Computed values

With r2SCAN meta-GGA, we obtain for Ca2PdIrIn (Pmmm) an energy relative to the Pmmn order with 0% unlike pairs of -3.202 meV/atom.